| crystal | space group | theory | result |
|---|---|---|---|
| Rb3KTl2H6 | P-3m1 | r²SCAN + spin-orbit coupling | band gap E<sub>g</sub> including spin-orbit coupling (r2SCAN) 2.09 eV |
| Ba<sub>2</sub>MnO<sub>6</sub>Ti | No. 166 | r²SCAN+U | theoretical E<sub>gap</sub> 1.92 eV |
| Mo<sub>3</sub>Nb<sub>2</sub>V<sub>2</sub> | No. 12 | r²SCAN | free-carrier plasma frequency 5.64 eV; RMS Fermi velocity 5.04 ×10⁵ m/s; product of resistivity and mean free path 8.54 ×10⁻¹⁶ Ω m²; minimum plasma energy ħω_p 4.81 eV; largest intraband plasma frequency 6.83 eV; ρ × λ (best axis) 6.11 ×10⁻¹⁶ Ω m² |
| InLi<sub>4</sub>MgPt<sub>2</sub> | No. 115 | r²SCAN | ratio of absorption cross-section to particle volume for a small sphere suspended in water at wavelengths of 400 to 700 nm 30 μm²/μm³; ratio of absorption cross-section to particle volume for a small sphere suspended in water at wavelengths of 700 to 1350 nm 3.1 μm²/μm³ |
| Ge3S2Cl2 | C2/m | r²SCAN + spin-orbit coupling | hole-band spin splitting 0.00 meV; α (VB spin splitting) 0.00 eV Å; spin splitting of the conduction band 0.00 meV; spin-splitting parameter α of the conduction band 0.00 eV Å |
| AsB<sub>2</sub>Mn<sub>5</sub> | No. 140 | r²SCAN | free-carrier plasma frequency 2.73 eV; RMS Fermi velocity 2.25 ×10⁵ m/s; product of resistivity and mean free path 16.3 ×10⁻¹⁶ Ω m²; minimum plasma energy ħω_p 2.58 eV; largest intraband plasma frequency 3.01 eV; ρ × λ (best axis) 14.1 ×10⁻¹⁶ Ω m² |
| NPd<sub>2</sub>Y<sub>6</sub> | No. 14 | r²SCAN | average Bader volume of Y 19.7 Å³; average Bader volume of Pd 39.3 Å³; average Bader volume of N 16.4 Å³ |
| BiO<sub>6</sub>RhTe | No. 163 | r²SCAN shifted to the HSE06 gap | theoretical excess of the optical onset over the energy gap 0.15 eV; photon energy at which the direct absorption coefficient reaches 10 μm⁻¹ 3.89 eV; linear absorption coefficient (direct transitions, 589 nm) 0.00 per μm; photovoltaic efficiency limit of a 0.5 μm film from direct optical transitions 7.5 % |